- Ca2 Mg1 O3 (11-20) surface (P-3m1), 6.5 Å thick film: HSE06 hybrid DFT E_vac − E_CBM 1.23 eV
- Na7LiO8 (C2/m): DFT (PBEsol) V/N 11.9 A^3/atom
- Ga1 S3 Te4 Y8 (R-3m): r2SCAN meta-GGA cell length a 8.241 Å, lattice constant c 21.05 Å
- Co1 Ge1 Hf1 (P-62c), Ni_Co center (next to 6 Ge and 3 Hf), 1/12 substitution: DFT (PBEsol) electronic density of states near the Fermi level (within about 0.4 eV) 0.433 states/eV per atom
- P1 Pt2 Se15 Sn4 Ta2 (Cm), close dopant pair: r2SCAN meta-GGA (remark: doubtful: it includes the strain energy of another functional's geometry) energy change ΔE on forming the pair from isolated defects -0.149 eV
- Al1 Co2 Sb1 Ta2 (I-42d): LDA+U theoretical maximum bandgap in the neighbourhood of the Fermi energy 0.749 eV, theoretical electronic gap between occupied and empty levels 0.749 eV
- Fe1 Ga1 Se8 V3 (R3m), neutral Va_Se center (next to 1 Fe and 2 V), periodic cell with 26 atoms: r2SCAN meta-GGA mean radial shift ⟨Δr⟩ of the defect's first neighbours (negative if inward) 0.270 Å
- BaAl2Ti2O8 (P-3): HSEsol+SOC (remark: doubtful) orientationally averaged effective hole mass (harmonic average) 3.680 m_e